First-principles data

Q: What does DFT (PBE) give for Ta5NbC3 [Cm]?
A: The density of states within about 0.4 eV of the Fermi energy is 0.403 states/eV per atom.

Task: estimate the BLYP result for a neutral Pd vacancy in PtPdSi [P31m] (27-atom cell).
Answer: density of states within about 0.4 eV of the Fermi energy 0.223 states/eV per atom

Q: What does DFT (PBE) give for CaCd3Ge [P4/nmm]?
A: The density of states within about 0.4 eV of the Fermi energy is 0.408 states/eV per atom.

Task: estimate the PBE+D3(BJ) result for Na₂CdPb [F-43m, No. 216].
Answer: density of states within about 0.4 eV of the Fermi energy 0.204 states/eV per atom